DFT results

Within ωB97X-D3(BJ), gaseous Ag(dmae) (name: (2-dimethylaminoethoxo)silver) is found to have an internuclear separation R(Ag–O) of 2.103 Å, an internuclear separation R(Ag–N) of 2.384 Å and a ∠N–Ag–O of 84 degrees.
Within PBE0-D3(BJ), gaseous Ag(hfac)(CNMe) (CNMe: methyl isocyanide, hfac: hexafluoroacetylacetonato) is found to have an Ag-O bond length (central atom to ligand) of 2.222 Å, an Ag-C bond length (central atom to ligand) of 2.011 Å, an IAO partial charge of the central Ag atom of 0.71 e and a Bader partial charge on the Ag centre of 0.66 e.
gaseous Ag(dmae)⁺ (doublet, cation of: (2-dimethylaminoethoxo)silver) was studied in ωB97X-D3(BJ), where its internuclear separation R(Ag–O) equals 2.410 Å, its internuclear separation R(Ag–N) equals 2.265 Å and its ∠N–Ag–O equals 78 degrees.